When acetic acid adsorbed on bare rutile TiO2(110) (coverage 0.87 per nm², intact) is calculated with r2SCAN+rVV10 (remark: depends on the slab's thickness; at best metastable, as a reacted form is lower in r2SCAN+rVV10), the adsorption energy (negative if bound) is -1.56 eV.
When gaseous MoMeF2 (name: difluoro(methyl)molybdenum) is calculated with binary-encounter-Bethe (BEB) theory on Hartree-Fock orbitals with an ωB97M-V threshold (remark: not checked against measurements; Hartree-Fock's electronic state may differ from DFT's), the total electron-impact ionization cross section at 70 eV is 8.79 Å², the total electron-impact ionization cross section at 100 eV is 8.99 Å², the total electron-impact ionization cross section at 200 eV is 7.72 Å², the total electron-impact ionization cross section at 500 eV is 4.85 Å² and the total electron-impact ionization cross section at 1000 eV is 3.03 Å².
When Ru_Al–V_Al defect complex in Ru<sub>2</sub>Al<sub>3</sub> (No. 139) is calculated with r²SCAN (remark: not checked against measurements; its lowest form is Ru vacancy plus 2 × Ru on Al's site; uses lower magnetic states in which it wasn't relaxed), the binding energy (positive if they attract) (Ru vacancy and 2 × Ru on Al's site) is 2.03 eV.
When Ru(EtCp)2 adsorbed on Al-terminated RuAl(100) precovered with 4.3 C2H5 per nm² (supercell area of 1.61 nm²) is calculated with rev-vdW-DF2, the net Bader charge on the adsorbate is -0.05 e, the work function change on adsorption is -0.45 eV and the highest harmonic wavenumber of the adsorbate is 3166 cm-1.
When the reaction SiH3CH3(g) → SiH2CH3* + H* (dissociative adsorption) at the two atoms of one dimer (bare Si and bare Si) on bare Si<sub>0.75</sub>Ge<sub>0.25</sub>(001)-2×1 surface, epitaxially strained to silicon (−1.0%) (2.36 nm² supercell) is calculated with HSE06-D3(BJ)//r2SCAN+rVV10 (remark: not checked against measurements; one random arrangement of the alloy), the adsorption energy before reaction (negative if bound) is -0.79 eV and the reaction energy (from the separated reactants to the product) is -2.36 eV.
When the reaction O-H* + O-Hf(NEtMe)3* → (O)2Hf(NEtMe)2* + HNEtMe (later ligand exchange; following O-H* + Hf(NEtMe)4 → O-Hf(NEtMe)3* + HNEtMe; the grafted Hf is bonded to one O of the surface) on Si(100)-(2×1), with one OH and one H on each dimer, and every OH on the same side of the row (1.18 nm² cell) is calculated with r2SCAN+rVV10 (remark: not checked against measurements; may be largely strain), the reaction energy (to the separated products) is -0.03 eV, the reaction energy (to the adsorbed products, before desorption) is -0.98 eV and the desorption energy of the gaseous product is 0.95 eV.
When the etch step *NbF + *F → NbF2(g) (the Nb is an adatom, and takes F from the terrace) on (110) surface of niobium carrying 0.8 F per nm² on the terrace (1.23 nm² supercell) is calculated with transition-state theory on r2SCAN+rVV10 (remark: not checked against measurements; a higher saddle may lie on the way; the products lie above the transition state), the log10 of the rate constant of crossing the barrier in s⁻¹ (25 °C) is 5.9, the log10 of the rate constant of crossing the barrier in s⁻¹ (250 °C) is 8.8 and the log10 of the rate constant of crossing the barrier in s⁻¹ (600 °C) is 10.4.
We ran optB88-vdW//rev-vdW-DF2 on the reaction iPr-dad* → 2 CH3CH(CH3)NCH* on Si-terminated CoSi2(111) (iPr-dad: 1,4-diisopropyl-1,4-diazabutadiene) (remark: not checked against measurements) and found that its reaction energy (each species adsorbed separately) is -0.06 eV.
We ran r2SCAN on HSE06 geometries on a vacancy on the In sublattice (V<sub>In</sub>) in InGaZnO<sub>4</sub> (No. 10) (Ga and Zn ordered in rows, charge 0, spin 1/2, on the In site with 6 O at a mean 2.19 Å, about C1 symmetry, nucleus: O with 2 Ga at 1.87 to 1.91 Å and 1 Zn at 2.00 Å, 2.76 Å from the atom with the most spin) (remark: the state is in doubt; in a test radical the isotropic part was over 25% off the all-electron value) and found that its isotropic ¹⁷O hyperfine coupling a is -5.44 MHz and its axial ¹⁷O hyperfine coupling b (A∥ = a + 2b) is -4.12 MHz.
When a F–S defect pair (F<sub>i</sub>–S<sub>N</sub>) in wurtzite GaN (No. 186) (charge 0, atom: F with 3 Ga at 1.98 to 2.07 Å, 1 S at 2.34 Å and 5 N at 2.35 to 2.45 Å, part of the defect) is calculated with r2SCAN ΔSCF (remark: such values missed their lab check, which had only other elements), the core-level F 1s binding-energy shift (relative to F on N's site at charge +2) is -3.23 eV, the initial-state part of the F 1s shift (relative to F on N's site at charge +2) is -3.73 eV and the final-state (screening) part of the F 1s shift (relative to F on N's site at charge +2) is 0.50 eV.
We ran HISS on O-deficient site (V_O) with 2 H added, close to the a-Al<sub>2</sub>O<sub>3</sub>/a-InGa<sub>3</sub>Zn<sub>2</sub>O<sub>8</sub> interface (0.4 Å into the a-Al<sub>2</sub>O<sub>3</sub> from interface 2) (remark: one site in one model; includes a wider rearrangement of the stack; a lower structure may be missing; not checked against measurements) and found that its binding energy (positive if bound) relative to 2 free H atoms (charge +2 before and after) is 4.64 eV and its binding energy (positive if bound) relative to 2 free H atoms (Fermi level at the CBM of amorphous InGa3Zn2O8) is 4.64 eV.
We ran DFT-LDA on GaN (wurtzite), Sc content 50% of cation sites ((0001) film, ε<sub>xx</sub> = ε<sub>yy</sub> = -3%, single SQS cell (Ga<sub>24</sub>Sc<sub>24</sub>N<sub>48</sub>), single ferroelectric domain) (remark: the same calculation in r2SCAN+rVV10 missed its lab check) and found that its piezoelectric constant d33,f of a clamped film (along its normal) is 6.85 pm/V.